Within r²SCAN+U+rVV10, Fe2O(CO3)2 (space group C2/c) is found to have an average spin moment per Fe atom including induced moments of 5 μB.

Within r²SCAN+U+rVV10, Co(OH)2 (space group C2/m) is found to have an average spin moment per Co atom including induced moments of 3 μB.

Within r²SCAN+U+rVV10, MnC6O6N2H6S2F6 (space group P-1) is found to have an average spin moment per Mn atom including induced moments of 5 μB.

Within r²SCAN, La3Tl (space group Pm-3m) is found to have an average spin moment per La atom including induced moments of 0.38 μB.

Within r²SCAN+U, Mg2ZnNiO4 (space group P2/m) is found to have an average spin moment per Ni atom including induced moments of 2 μB.

Eu2Rh5B4 (space group Fmmm) was studied in r²SCAN+U, where its average spin moment per Eu atom including induced moments equals 6.9 μB.

Within r²SCAN, Zr3Mn (space group Cmcm) (remark: With all its spins parallel, the crystal lies 7.5 meV per spin above this order in r2SCAN, which is far less than in the model. So its spins don't follow the model, and none of these values can be relied on) is found to have an average spin moment per Mn atom including induced moments of 2.66 μB.

Within r²SCAN+U, Er2Mn2O7 (space group Fd-3m) is found to have an average spin moment per Mn atom including induced moments of 3 μB.

Li3Mn2PaSe6 (space group C2/m) was studied in r²SCAN, where its average spin moment per Mn atom including induced moments equals 5 μB.

Within r²SCAN+U, DyMnO3 (space group Pnma) is found to have an average spin moment per Mn atom including induced moments of 4 μB.

Within r²SCAN, Ta3VRu4 (space group Pmmm) (remark: With all its spins parallel, the crystal lies 11 meV per spin above this order in r2SCAN, which is far less than in the model. So its spins don't follow the model, and none of these values can be relied on) is found to have an average spin moment per V atom including induced moments of 2.64 μB.

Within r²SCAN, CsKRuO4 (space group P21/m) is found to have an average spin moment per Ru atom including induced moments of 2 μB.